r²SCAN gives Sr2Pd3InGe4 in P-4m2, No. 115 a ħω_p of 4.76 eV, a square root of the mean-square Fermi velocity of 6.61 ×10⁵ m/s, a ρλ of 14.8 ×10⁻¹⁶ Ω m², an ωp,min of 3.54 eV, a maximum Drude plasma frequency of 5.27 eV and a ρ0λ along the best axis of 12.3 ×10⁻¹⁶ Ω m².
r²SCAN predicts that MnPd8Ga2 in C2/m has an average Bader charge of Mn of 0.96 e, an average Bader charge of Pd of -0.30 e and an average Bader charge of Ga of 0.71 e.
HSE gives CuCo3(PO4)4 in Pm a max. abs. magnetic moment per Co atom (within atomic spheres) of 3.10 μB and a max. abs. magnetic moment per O atom (within atomic spheres) of 0.15 μB.
r²SCAN predicts that TiTa4W in C2/m, No. 12 has a mean atomic volume of 17.5 Å³/atom.
r2SCAN+rVV10 predicts that LiAlTe2 in I-42d, No. 122 has an Al quadrupolar coupling magnitude of 0.437 MHz, an Al NQR frequency ν_NQR (highest line) of 0.131 MHz, a zz component of the Te electric-field-gradient tensor in its principal axis system of -28.1 ×10²¹ V/m² and an electric field gradient asymmetry η at the tellurium nucleus of 0.83.
r²SCAN predicts that CeAl2 in Fd-3m, No. 227 has a relative change in magnetic moment per unit volumetric strain, (dM/M)/(dV/V) of 0.89 and a bulk modulus −V(∂P/∂V) of 64.5 GPa. When it is measured, the bulk modulus is 69 GPa.
r²SCAN predicts that ScZrS2 in R3m, No. 160 has a lightness (L*) of 78, a redness (a*) of 6, a yellowness (b*) of 9 and a CIELAB chroma C* of 10.
r2SCAN+rVV10 gives SrLaCuSe3 in Cmcm, No. 63 a calculated aV (lowest direct gap) of -0.22 eV and a bulk modulus −V(∂P/∂V) of 48.3 GPa.